- rock salt AlN with Si on 2.08% of the cation sites and C on 2.08% of the anion sites, stress-free, one quasi-random Al47SiCN47 cell: r²SCAN+rVV10 effective CN of C 5.9, average bond distance of C to its bonded neighbors 1.986 Å